DFT results

PBEsol+DMFT predicts that the (001) surface of FeCo₃Ge (Cmcm, No. 63) (5.9 Å film) has a highest long-lived on-site d-electron moment in the paramagnetic (PM) phase of 2.676 μB and a max. instantaneous d moment of 2.847 μB.
r2SCAN gives a substitutional Ba impurity at the Sr site (15-fold site) in Sr₃Cu₄Al₂ (C2/m, No. 12) (1 in 9) a unit-cell edge length a of 11.30 Å, a b lattice parameter of 4.347 Å, a c-axis lattice parameter of 8.687 Å, a ⟨dNN⟩ (dopant site, 15-fold coordination) of 3.588 Å and a volumetric strain based on volume per atom of 1.701 %.
HSE06 gives SrAu₂AgZn₂ (P3̄m1, No. 164) (remark: doubtful: it includes the strain energy of another functional's geometry) an E_form of -0.40 eV/atom.
r2SCAN+SOC predicts that a neutral vacancy on the Sn sublattice in SrSnS₂F (P4/nmm, No. 129) (40-atom cell, from the pure elements) (remark: doubtful) has an E_f of 2.45 eV.